Computed values

* B4 zinc oxide, N interstitial defect (N_i), charge +1, spin 1, about Cs symmetry, nucleus: Zn with 4 O at 1.91 to 2.11 Å, 2.81 Å from the atom with the most spin: HSE06 (remark: the isotropic part lacks core polarization) ⁶⁷Zn HFC tensor eigenvalue of least magnitude 1.64 MHz, ⁶⁷Zn HFC tensor eigenvalue of intermediate magnitude 1.88 MHz, largest-magnitude principal value of the ⁶⁷Zn hyperfine tensor 4.90 MHz